First-principles data

When the reaction H2(g) + Cl* → H* + HCl(g) (exchange with a surface group; the two bonds swap partners) at a surface Si atom on Cl-covered Si(001)-2×1, strained by +1.5% in its plane (2.44 nm² cell) is calculated with transition-state theory on rev-vdW-DF2//r²SCAN+rVV10 (remark: not checked against measurements), the log₁₀ of the rate of crossing the barrier from the gas, per free site, in s⁻¹, at p = 1 Torr and T = 400 °C is -9.8, the log₁₀ of the rate of crossing the barrier from the gas, per free site, in s⁻¹, at p = 1 Torr and T = 600 °C is -6.6, the log₁₀ of the rate of crossing the barrier from the gas, per free site, in s⁻¹, at p = 1 Torr and T = 800 °C is -4.5 and the log₁₀ of the rate of crossing the barrier from the gas, per free site, in s⁻¹, at p = 1 Torr and T = 1000 °C is -3.1.
When the reaction O-Mo(NtBu)2(NMe2)* + H2O → O-Mo(NtBu)2(OH)* + HNMe2 (co-reactant's ligand exchange; following O-H* + Mo(NtBu)2(NMe2)2 → O-Mo(NtBu)2(NMe2)* + HNMe2; the grafted Mo is bonded to one O of the surface) on α-cristobalite SiO₂(101) terminated by 4.9 non-geminal single silanol groups per nm² (cell cross-section 1.63 nm² parallel to the surface) is calculated with transition-state theory on rev-vdW-DF2//r²SCAN+rVV10 (remark: r2SCAN+rVV10 missed its lab check on barriers; the products lie above the transition state), the log₁₀ of the rate of crossing the barrier from the gas, per free site, in s⁻¹, at p = 1 Torr and T = 100 °C is 3.6, the log₁₀ of the rate of crossing the barrier from the gas, per free site, in s⁻¹, at p = 1 Torr and T = 200 °C is 3.0, the log₁₀ of the rate of crossing the barrier from the gas, per free site, in s⁻¹, at p = 1 Torr and T = 300 °C is 2.7, the log₁₀ of the rate of crossing the barrier from the gas, per free site, in s⁻¹, at p = 1 Torr and T = 400 °C is 2.5, the log10 of the surface reaction rate constant in s⁻¹, starting from the adsorbed state, at 100 °C is 6.0 and the log10 of the surface reaction rate constant in s⁻¹, starting from the adsorbed state, at 200 °C is 7.2.
When the etch step H2O2(g) → H2O (near the surface, with no covalent bond to it) + O (on its neighbour Si and the site's own Ge), with the surface's Si-Ge (the named bond) parted (the first reaction of H2O2 near the Ge-Si dimer bond of (*Ge)2(*SiH)GeH) on Si₀.₅Ge₀.₅(100)-(2×1) with its dimer atoms each bearing one H (simulation cell with a 1.22 nm² cross-section parallel to the surface) is calculated with transition-state theory on r²SCAN+rVV10 (remark: this method missed its lab check on barriers; another bond may react more easily; one random arrangement of the alloy), the log10 of the rate per vacant site in s⁻¹ for barrier crossing from the gas phase, 1 Torr and 25 °C is -5.6, the log10 of the rate per vacant site in s⁻¹ for barrier crossing from the gas phase, 1 Torr and 250 °C is -2.2, the log10 of the rate per vacant site in s⁻¹ for barrier crossing from the gas phase, 1 Torr and 600 °C is -0.1, the log10 of the surface reaction rate constant in s⁻¹ at 25 °C, from the adsorbed state is 0.4, the log10 of the surface reaction rate constant in s⁻¹ at 250 °C, from the adsorbed state is 5.3 and the log10 of the surface reaction rate constant in s⁻¹ at 600 °C, from the adsorbed state is 7.9.